{"formula": "reaction SnCl3(OSiH3)(g) + e⁻ → SnCl3⁺(g) + SiH3O(g) + 2e⁻", "xc": "r²SCAN-D4//ωB97X-D3(BJ)", "remark": "not checked against measurements", "thermochemical threshold at 0 K [eV]": 12.32}
{"formula": "gas-phase ion-pair formation e⁻ + GaMe(NMe2) → GaMe⁺ + NMe2⁻ + e⁻", "xc": "CCSD(T)//ωB97X-D3(BJ)", "remark": "not checked against measurements", "thermochemical threshold at 0 K [eV]": 8.99}
{"formula": "gas-phase EI fragmentation pathway SbI3 + e⁻ → SbI2 + I⁺ + 2e⁻", "xc": "r²SCAN-D4//ωB97X-D3(BJ)", "remark": "not checked against measurements", "thermochemical threshold at 0 K [eV]": 12.41}
{"formula": "dipolar dissociation (DD) channel e⁻ + SnCl4 → Cl⁻ + [SnCl3]⁺ + e⁻ (gas phase)", "xc": "ωB97M-V//ωB97X-D3(BJ)", "remark": "not checked against measurements", "thermochemical threshold at 0 K [eV]": 8.64}
{"formula": "the gas-phase dissociative ionization e⁻ + SeO(OH)2 → Se(OH)2⁺ + O + 2 e⁻", "xc": "PBE0-D3(BJ)//ωB97X-D3(BJ)", "remark": "not checked against measurements", "thermochemical threshold at 0 K [eV]": 12.74}
{"formula": "SeCl + Cl⁻ channel of DEA to gaseous SeCl2", "xc": "B2GP-PLYP-D3(BJ)//ωB97X-D3(BJ)", "remark": "not checked against measurements", "thermochemical threshold at 0 K [eV]": -1.12}
{"formula": "reaction RuClBr2(g) + e⁻ → RuBr2⁺(g) + Cl(g) + 2e⁻", "xc": "r²SCAN-D4//ωB97X-D3(BJ)", "remark": "not checked against measurements; a ground state's spin is unsure", "thermochemical threshold at 0 K [eV]": 11.92}
{"formula": "gas-phase dissociative electron attachment e⁻ + LaMe3 → LaMe2⁻ + CH3", "xc": "ωB97M-V//ωB97X-D3(BJ)", "remark": "not checked against measurements", "thermochemical threshold at 0 K [eV]": 2.01}
{"formula": "gas-phase dissociative ionization e⁻ + GeMe3(OCH2CF3) → GeMe3⁺ + OCH2CF3 + 2 e⁻", "xc": "PBE0-D3(BJ)//ωB97X-D3(BJ)", "remark": "not checked against measurements", "thermochemical threshold at 0 K [eV]": 10.23}
{"formula": "the gas-phase ion-pair formation e⁻ + WF3 → WF2⁺ + F⁻ + e⁻", "xc": "PBE0-D3(BJ)//ωB97X-D3(BJ)", "remark": "not checked against measurements; a ground state's spin is unsure", "thermochemical threshold at 0 K [eV]": 10.56}
{"formula": "gas-phase dissociative electron attachment e⁻ + SiMe2(NEtMe) → SiMe2 + NEtMe⁻", "xc": "PBE0-D3(BJ)//ωB97X-D3(BJ)", "remark": "not checked against measurements", "thermochemical threshold at 0 K [eV]": 2.45}
{"formula": "the gas-phase dissociative electron attachment e⁻ + SeOF2 → SeOF⁻ + F", "xc": "r²SCAN-D4//ωB97X-D3(BJ)", "remark": "not checked against measurements", "thermochemical threshold at 0 K [eV]": 2.12}
{"formula": "gas-phase dissociative ionization e⁻ + CF3C≡CH → CF2CCH + F⁺ + 2 e⁻", "case": "parent molecule: 3,3,3-trifluoropropyne", "xc": "r²SCAN-D4//ωB97X-D3(BJ)", "thermochemical threshold at 0 K [eV]": 22.22}
{"formula": "the gas-phase dissociative ionization e⁻ + WHCl2 → WHCl⁺ + Cl + 2 e⁻", "xc": "B2GP-PLYP-D3(BJ)//ωB97X-D3(BJ)", "remark": "not checked against measurements", "thermochemical threshold at 0 K [eV]": 12.68}
{"formula": "gas-phase dissociative electron attachment e⁻ + Rh(allyl)2 → Rh(allyl)⁻ + allyl", "xc": "r²SCAN-D4//ωB97X-D3(BJ)", "remark": "not checked against measurements", "thermochemical threshold at 0 K [eV]": 2.27}
{"formula": "gas-phase dissociative electron attachment e⁻ + GaMe2(NHtBu) → GaMe(NHtBu) + CH3⁻", "xc": "r²SCAN-D4//ωB97X-D3(BJ)", "remark": "not checked against measurements", "thermochemical threshold at 0 K [eV]": 3.11}
{"formula": "gas-phase EI fragmentation pathway OsF5 + e⁻ → OsF4 + F⁺ + 2e⁻", "xc": "PBE0-D3(BJ)//ωB97X-D3(BJ)", "remark": "not checked against measurements; a ground state's spin is unsure", "thermochemical threshold at 0 K [eV]": 20.54}
{"formula": "reaction MnH(CO)3(g) + e⁻ → MnH(CO)2⁺(g) + CO(g) + 2e⁻", "xc": "ωB97M-V//ωB97X-D3(BJ)", "remark": "not checked against measurements; a ground state's spin is unsure", "thermochemical threshold at 0 K [eV]": 7.37}
{"formula": "the gas-phase ion-pair formation e⁻ + Hf(NH2)(NMe2)3 → Hf(NH2)(NMe2)2⁺ + NMe2⁻ + e⁻", "xc": "ωB97M-V//ωB97X-D3(BJ)", "remark": "not checked against measurements", "thermochemical threshold at 0 K [eV]": 9.05}
{"formula": "the gas-phase dissociative ionization e⁻ + SiMe2(OEt) → SiMe(OEt) + CH3⁺ + 2 e⁻", "xc": "CCSD(T)//ωB97X-D3(BJ)", "remark": "not checked against measurements", "thermochemical threshold at 0 K [eV]": 11.96}
{"formula": "gas-phase dissociative electron attachment e⁻ + HfPh(OMe)3 → Hf(OMe)3 + Ph⁻", "xc": "PBE0-D3(BJ)//ωB97X-D3(BJ)", "remark": "not checked against measurements", "thermochemical threshold at 0 K [eV]": 2.80}
{"formula": "ion-pair production in the gas phase (e + SiH2(AsH3) → AsH3⁺ + SiH2⁻ + e)", "xc": "B2GP-PLYP-D3(BJ)//ωB97X-D3(BJ)", "remark": "not checked against measurements", "thermochemical threshold at 0 K [eV]": 9.44}
{"formula": "gas-phase ion-pair formation e⁻ + In(OiPr)3 → In(OiPr)2⁻ + OiPr⁺ (rearranged) + e⁻", "xc": "PBE0-D3(BJ)//ωB97X-D3(BJ)", "remark": "not checked against measurements", "thermochemical threshold at 0 K [eV]": 6.04}
{"formula": "electron-impact fragmentation of NbCl4(NCO) gas into the positive ion NbCl4⁺ and the negative ion NCO⁻", "xc": "PBE0-D3(BJ)//ωB97X-D3(BJ)", "remark": "not checked against measurements", "thermochemical threshold at 0 K [eV]": 7.53}